trigonal intermetallic Pd2In3 (P-3m1), (0001) slab, 11.3 Å film
functional: DFT (PBE)
mean NN distance: 2.785 Å
height difference between the highest and lowest nuclei in the film: 9.589 Å
minimum atomic pair distance r_min: 2.752 Å

Cu2ZnSnS4 (I-42m), neutral Zn-on-Sn antisite, 32-atom cell, from the pure elements
functional: r2SCAN meta-GGA
remark: doubtful: it includes the strain energy of another functional's geometry
energy of formation: 0.0 eV